crystal; space group; method; surface energy per unit area [J/m2]
ordered K0.5Li1.5S (01-12) surface; #164; r2SCAN; 0.46